DFT results

r2SCAN+rVV10 gives triclinic C12H16OSe2 (No. 2) an energy above hull of 160 meV/atom, a cohesive energy of 4.55 eV/atom and a density of 1.91 g/cm³.